1. Si7C [P-43m], neutral V_Si defect (next to 1 C), periodic cell with 32 atoms: r2SCAN density of states within about 0.4 eV of the Fermi level 0.182 states/eV per atom
2. In2SbBi [P4mm], 2D sheet, 2L: vdW-DF-cx (remark: doubtful) density of states within about 0.2 eV of the Fermi level 0.268 states/eV per atom
3. WSiC2 [R3m]: PBE (remark: without LO-TO splitting) top optical phonon 768 cm-1
4. rh-indium sesquioxide, (0001) slab, slab thickness = 7.3 Å: LDA surface energy 1.37 J/m2
5. Zn3Cd2MgO6 [Pm]: PBE (remark: doubtful: the cell and its end members may not have kept one structure) energy of mixing from MgZnO2 and CdZnO2 in the Pm structure 42.97 meV/atom
6. yellow thallous iodide, 2D sheet, 2L: rev-vdW-DF2 mean distance to the nearest neighbour 3.318 Å, height between the outermost atoms 10.11 Å, mean spacing of the layers 6.505 Å
7. TiSn2S6 [P-3m1], Sb substituting for Sn, 1 in 8: rev-vdW-DF2 substitution energy 0.91 eV
8. orthorhombic lanthanum dititanate [Cmc21], Nb_Ti defect (site 2 of 2), 1/8 substitution: PBEsol substitution energy 1.74 eV
9. GeSiO4 [C2221], (110) slab, slab thickness = 5.1 Å: HSE06@PBE ionization energy 9.83 eV
10. trigonal tellurium [P3121], (0001) slab, slab thickness = 6.0 Å: PBE+SOC (remark: doubtful: it includes the strain energy of another functional's geometry) surface energy 0.23 J/m2
11. SnGeSi4 [Imm2]: PBE volume 23.2 Å³/atom
12. boron monoarsenide [P3m1], 2D sheet, layer count 1: GLLB-SC mean electron mass 0.19 m_e